Formula; Case; Theory; Remark; Result
gas-phase reaction BCl2(OEt) → BHCl2 + MeCHO; -; PBE0-D3(BJ); not checked against measurements; "enthalpy of reaction at 298 K 206.1 kJ mol⁻¹; entropy of reaction at 298 K and 1 bar 169 J/(mol K)"
gas-phase reaction Ga(OtBu)3 + HF → GaF(OtBu)2 + tBuOH; -; ωB97M-V//PBE0-D3(BJ); not checked against measurements; "enthalpy of reaction at 298 K -19.5 kJ mol⁻¹; Gibbs free energy of reaction at 298 K and 1 bar -36 kJ mol⁻¹; Gibbs free energy of reaction at 500 K and 1 bar -49 kJ mol⁻¹; Gibbs free energy of reaction at 700 K and 1 bar -63 kJ mol⁻¹"
gas-phase reaction AlHCl2 → AlHCl + Cl; -; RPBE//PBE0-D3(BJ); not checked against measurements; enthalpy of reaction at 298 K 454.0 kJ mol⁻¹
gas-phase reaction Ru(tmm)(CO)3 → Ru(CO)3 + tmm; tmm: trimethylenemethane; ωB97M(2)//PBE0-D3(BJ); "not checked against measurements; far from the other functionals; a species has a lower, rearranged form"; enthalpy of reaction at 298 K 479.8 kJ mol⁻¹
gas-phase reaction GaCl2(NEtMe) → GaHCl2 + MeN=CHMe; -; ωB97M(2)//PBE0-D3(BJ); not checked against measurements; enthalpy of reaction at 298 K 115.2 kJ mol⁻¹
gas-phase reaction Al(CH3)3 + HI → Al(CH3)2I + CH4; -; r2SCAN-D4//ωB97X-D3(BJ); -; ΔH_rxn at 298 K -164.2 kJ mol⁻¹
gas-phase reaction Al(CH3)2Cl → Al(CH3) + CH3Cl; -; r2SCAN+rVV10//PBE0-D3(BJ); not checked against measurements; enthalpy of reaction at 298 K 370.4 kJ mol⁻¹
the gas-phase reaction B(OiPr)3 + NH3 → B(NH2)(OiPr)2 + iPrOH; -; ωB97M(2)//PBE0-D3(BJ); not checked against measurements; enthalpy of reaction at 298 K 41.7 kJ mol⁻¹
the gas-phase protolysis WCl5 + (CH3)2NNH2 → W(CH3N(CH3)NH)Cl4 + HCl; -; PBE0-D3(BJ)//ωB97X-D3(BJ); "the same calculation in ωB97M-V missed its lab check on transition metals' reaction enthalpies; strong spin-orbit coupling is left out"; ΔH_rxn at 298 K -58.2 kJ mol⁻¹
gas-phase reaction AlHMe2 + H2O → AlHMe(OH) + CH4; -; CCSD(T)//PBE0-D3(BJ); not checked against measurements; enthalpy of reaction at 298 K -146.7 kJ mol⁻¹
gas-phase reaction Al(CH3CH(CH3)O)(CH3)2 + Si(OCH3)(OSiH3)3 → Al(CH3CH(CH3)O)(CH3O)(CH3) + Si(CH3)(OSiH3)3; "second reactant: a molecular model of a methoxy group; surface modeled: silica"; ωB97M-V//ωB97X-D3(BJ); not checked against measurements; "ΔH_rxn at 298 K -26.7 kJ mol⁻¹; molar Gibbs energy change on reaction at 100 °C and a pressure of 1 bar -14.2 kJ mol⁻¹; molar Gibbs energy change on reaction at 200 °C and a pressure of 1 bar -11.8 kJ mol⁻¹; molar Gibbs energy change on reaction at 300 °C and a pressure of 1 bar -9.6 kJ mol⁻¹; molar Gibbs energy change on reaction at 400 °C and a pressure of 1 bar -7.5 kJ mol⁻¹"
gas-phase reaction Al(C2H5)2(MeCp) → AlH(C2H5)(MeCp) + C2H4; -; ωB97M(2)//PBE0-D3(BJ); the same calculation in ωB97M-V missed its lab check; enthalpy of reaction at 298 K 113.4 kJ mol⁻¹